## Al (111)/rutile-structured SnO$_{2}$ (101) interface
r2SCAN+rVV10 results
vertical distance across the interface: 0.79 Å

## Sn (100)/BaO-terminated cubic perovskite-structured BaSnO$_{3}$ (001) interface
r2SCAN+rVV10 results
vertical distance across the interface: 2.77 Å

## Pd (111)/SiO$_{2}$ (110) (rutile type) interface
r2SCAN+rVV10 results
vertical distance across the interface: 1.95 Å

## CuZn (110)/wurtzite-structured BeO (10$\bar{1}$0) interface
r2SCAN+rVV10 results
vertical distance across the interface: 2.36 Å